DFT results

When HfI4 adsorbed on a full inhibitor layer of trimethoxy(propyl)silane (bound by Si(nPr)(OMe)3 + H* → SiC5H13O2* + CH4O; 2.8 per nm²), less one molecule per cell, on amorphous SiO2 surface with an OH density of 4.1 nm⁻² (1.45 nm² cell) is calculated with rev-vdW-DF2//r²SCAN+rVV10 (remark: not checked against measurements; one patch of a glass that a learned potential made; the slab has a lower form), the molecular adsorption energy, E(surface + molecule) − E(surface) − E(molecule) is -1.10 eV.